First-principles data

1. Cs3RbS8Sc4 (R3m): HSE06 cell volume per atom 25.6 Å3/atom
2. In2Pd (I4/mcm): PBEsol cell volume per atom 20.0 Å3/atom
3. Sn3GeSi2 (I-4m2): PET-OMat-S (machine-learned potential) cell volume per atom 28.7 Å3/atom
4. La3Ni14Y (R3m): MACE-MPA-0 (machine-learned potential) cell volume per atom 14.9 Å3/atom